{"formula": "BH₃ on amorphous SiO₂ with 4.1 OH/nm²", "case": "associative (non-dissociative) adsorption at 0.69 nm⁻²", "xc": "ωB97M-V//r2SCAN+rVV10", "remark": "the same calculation in r2SCAN+rVV10 missed its lab check; one small patch, and a learned potential made the glass; counts from the monomer, though the vapour can be largely dimers; the surface is metastable, as it has a lower form; at best metastable, as a reacted form is lower in r2SCAN+rVV10", "adsorption energy E_ads (negative = exothermic) [eV]": -0.91}
{"formula": "boron nitride", "sg": "F-43m", "case": "missing boron atom (v(B)), charge -1, spin 1, about Cs symmetry, nucleus: B with 4 N at 1.51 to 1.58 Å, 1.51 Å from the atom with the most spin, mean of 2 alike", "xc": "HSE06", "remark": "in a test radical the isotropic part was over 25% off the all-electron value", "smallest-magnitude principal value of the ¹¹B hyperfine tensor [MHz]": -6.65, "¹¹B principal hyperfine component A_2 (intermediate in magnitude) [MHz]": -10.2, "boron-11 HFC principal value (largest in magnitude) [MHz]": -11.0, "core contribution to A_iso(¹¹B) [MHz]": 0.98}
{"formula": "aqueous cleavage of the Si-O bond of Si(OH)-O at a corner of the cube Si8O12, whose other corners bear H (a cluster model of SiO2) by HF with H3O⁺", "case": "1 M pre-complexed etchant, +3 explicit H2O, associative route", "xc": "r2SCAN-D4/SMD//B3LYP-D4", "remark": "this method missed its lab check", "overall free-energy barrier ΔG‡ (25 °C, largest climb from the reactants or any earlier minimum) [kJ/mol]": 86.3, "log10 of the per-bond transition state theory rate in s⁻¹ at 25 °C with 1 M preformed etchant complex": -2.3}
{"formula": "aqueous Si-O scission with HF as the etching species (SiF₃-OSi(OH)₂F cluster for SiO₂)", "case": "3 added explicit waters, c(etchant) = 1 mol/L, along the associative path", "xc": "ωB97M-V/SMD//B3LYP-D4", "remark": "this method missed its lab check; in ωB97M-V/SMD it lies below a neighboring minimum, so is no barrier from that side", "Gibbs free energy change at 25 °C from the isolated reactants to the third transition state (transfer of hydrogen) [kJ/mol]": -0.2}
{"formula": "the reaction HI* → H* + I* on Al/Ni-terminated NiAl(110) precovered with 4.3 I per nm²", "case": "0.94 nm² cell", "xc": "harmonic transition-state theory on RPBE//rev-vdW-DF2", "remark": "the reactant is unbound in this method, so this means little", "log10(k_1/s⁻¹), forward step, T = 200 °C": 9.9, "log10(k_1/s⁻¹), forward step, T = 300 °C": 10.3, "log10(k_1/s⁻¹), forward step, T = 400 °C": 10.5}
{"formula": "wurtzite ZnO", "sg": "P63mc", "case": "Li on Zn's site next to interstitial H, charge 0, atom: Li with 4 O at 1.87 to 2.28 Å and 3 Zn at 2.61 Å, part of the defect", "xc": "r²SCAN", "ground-state partial charge on lithium from Bader analysis [e]": 0.84}
{"formula": "HfO₂, orthorhombic, space group Pbcn (No. 60)", "case": "epitaxially strained to the (101) plane of the polar phase at +2% biaxial strain, in its own lowest-energy orientation", "xc": "PBEsol", "remark": "not checked against measurements", "energy above the polar Pca2_1 film [meV per formula unit]": 49.4}
{"formula": "elementary step SiHCl* + * → SiCl* + H* on Ru(0001)", "xc": "optB88-vdW//rev-vdW-DF2", "remark": "the same calculation in rev-vdW-DF2 missed its lab check", "activation energy from the adsorbed reactant [eV]": 0.01}